First-principles data

* Ba4B2ON4 [Cmce], Co on Ba's site, site 8f at 0 0.19 0.31: r2SCAN with HSE06 band edges no. of unpaired electrons for defect charge +1 4, no. of unpaired electrons for defect charge 0 3, no. of unpaired electrons for defect charge -1 2, no. of unpaired electrons for defect charge -2 1, no. of unpaired electrons for defect charge -3 0.00